Calculations on the etch step (*O)SnF3 + HF(g) + H2O(g) → *OH + H2O(g) + SnF4(g) (HF breaking the last Sn-O back bond, with H2O as the proton's relay; once the site has reacted with 2 HF; Sn in place of the reacting Si atom; the site also has a dative bond to *OH) on (101) surface of α-cristobalite SiO2 with a single-silanol density of 4.9 nm⁻² (periodic slab with a lateral area of 1.63 nm²) with r2SCAN+rVV10 (remark: other bonds change too) yield a ZPE contribution to the overall reaction energy (reactants and products both separated) of 0.04 eV.